- BaMg3Cd2Bi4 in P-3m1, trigonal: r²SCAN formation energy from the elements -0.4 eV/atom
- HfZr2Ta2Al2Si in Cmcm: r²SCAN density ρ 8.97 g/cm3, energy relative to competing phases 8 meV per atom, energy of cohesion 6.24 eV/atom, density of states at the Fermi energy 0.35 per eV per atom
- ZnVTe2 in C2, monoclinic: r²SCAN+rVV10 density ρ 5.22 g/cm3, energy relative to competing phases 260 meV per atom, energy of cohesion 3.21 eV/atom
- MnV4Te4 in Cm, monoclinic, (001) facet: r²SCAN+rVV10 surface energy 0.5 J/m^2
- MoSbS4 in P63/mmc, hexagonal: r²SCAN+rVV10 cell volume per atom 21 Å³ per atom
- ferrous sulfide in C2/c, monoclinic: r²SCAN magnetic moment per atom 0.0 μB/atom
- Cu4SiO6 in I-42d: r²SCAN+U maximum local moment m_max 0.66 μ_B, saturation magnetic polarisation Js 0.00 T, energy by which FM order is favored over the best competing order -17 meV per magnetic atom
- InGaGe2Te in I-4m2, tetragonal: r²SCAN+rVV10 density ρ 5.47 g/cm3, energy relative to competing phases 47 meV per atom, energy of cohesion 3.39 eV/atom
- Rh40Be19Si21 in I4/m: r²SCAN bulk modulus K 254 GPa
- Th3P2N2 in R-3m, rhombohedral: HSE06 theoretical Eg (direct) 1.42 eV
- Pd2CuHg in P4/mmm, tetragonal: r²SCAN density ρ 12.93 g/cm3, energy relative to competing phases -2 meV per atom, energy of cohesion 3.32 eV/atom, density of states at the Fermi energy 0.23 per eV per atom
- KNbMoO6 in P4bm, (100) surface: PBEsol surface energy 0.6 J/m^2
- MnFe2B4 in Immm, orthorhombic: r²SCAN density ρ 6.28 g/cm3, energy relative to competing phases 29 meV per atom, energy of cohesion 5.59 eV/atom, density of states at the Fermi energy 0.25 per eV per atom
- In4(C4H10S)F12·H2O in P1, triclinic: r²SCAN cell volume per atom 11 Å³ per atom
- Li6TiSi in P4/nmm: r²SCAN magnetic moment per atom 0.0 μB/atom
- FeO(OH)·H2O in P1, triclinic: r²SCAN+U+rVV10 maximum local moment m_max 3.82 μ_B, saturation magnetic polarisation Js 0.00 T, energy by which FM order is favored over the best competing order -179 meV per magnetic atom
- cupric hexafluorosilicate in P-1, triclinic: r²SCAN+U (remark: the magnetic order is undecided) magnetic moment per atom 0.1 μB/atom
- LiV2OF7 in P-4c2, tetragonal: r²SCAN+U+rVV10 density ρ 3.26 g/cm3, energy relative to competing phases 89 meV per atom
- PrZrCl7 in P42/mmc, tetragonal: r²SCAN+rVV10 cell volume per atom 37 Å³ per atom
- Zn2BeO3 in Cc, monoclinic: r²SCAN density ρ 5.28 g/cm3, energy relative to competing phases 36 meV per atom, energy of cohesion 4.59 eV/atom
- Mg3GaN3 in C2/m, monoclinic: HSE06 theoretical electronic band gap 2.7 eV
- Na2Si2O5·10H2O in C2: r²SCAN+rVV10 magnetic moment per atom 0.0 μB/atom
- rhombohedral double perovskite Sr2CrOsO6, (01-18) facet: r²SCAN+U ionization potential (IP) 4.4 eV
- Fe11O16 in Imma, couplings: orders-hse06, transition: Néel, kelvin: 300: HSE06 fit to orders, Monte Carlo (remark: classical, and 1060 K with the quantum factor) Néel temperature from HSE06 energy mapping 750 K
- PdTiS2 in C2/m: r²SCAN+rVV10 cell volume per atom 17 Å³ per atom
- Mg3MnScN4 in C2/m, monoclinic: r²SCAN formation energy from the elements -1.0 eV/atom
- NiAlSi in P-62m, hexagonal: r²SCAN rigidity modulus 45 GPa, elastic modulus 123 GPa
- FrNdPo2 in P63/mmc, hexagonal: r²SCAN+rVV10 cell volume per atom 44 Å³ per atom
- Na3HfWO5 in C2/m, monoclinic: r²SCAN+U bulk modulus K 98 GPa
- Mg2CON2 in C2/c, monoclinic: r²SCAN+rVV10 magnetic moment per atom 0.0 μB/atom
- Mn2Co4Ga in P63/mmc, hexagonal: r²SCAN magnetic moment per atom 1.8 μB/atom
- Zr2WSe7 in P21/m, monoclinic: r²SCAN+rVV10 cell volume per atom 24 Å³ per atom